DFT results

According to HSE06, C21H21ClSn (R3) has a calculated bandgap of 4.46 eV.
At the r2SCAN level, CaHgSn (P6₃mc) shows a Vzz(Ca) of 0.36 ×10²¹ V/m², a (Vxx − Vyy)/Vzz at the Ca site of 0.00, a magnitude of CQ(Ca) of 0.351 MHz, a highest Ca NQR frequency of 0.075 MHz, a Vzz(Sn) of 4.01 ×10²¹ V/m² and a (Vxx − Vyy)/Vzz at the Sn site of 0.00.
According to r2SCAN, Y₂PtSe (Cmcm) has a nearest-neighbour bond length d(Y–Pt) of 2.90 Å and a nearest-neighbour bond length d(Y–Se) of 2.91 Å.
According to r2SCAN, TiVRh (Cmmm) has an enthalpy of formation of -0.56 eV per atom.